{"compound": "Cu₅In₃O₄", "space_group": "#12", "method": "vdW-DF-cx", "theoretical band gap [eV]": 0.00}
{"compound": "pyrochlore Os₂Cd₂O₇", "method": "r2SCAN", "volume [Å³ per atom]": 12.1}
{"compound": "In2GaSe2S", "system": "sheet, +1.5% uniaxial strain along a shortest lattice vector, other dimensions held", "method": "HSE06@PBE", "ionization potential [eV]": 6.46}
{"compound": "Al₅Ta₃", "space_group": "#47", "method": "LDA", "density of states within about 0.2 eV of the Fermi level [states/eV per atom]": 0.505}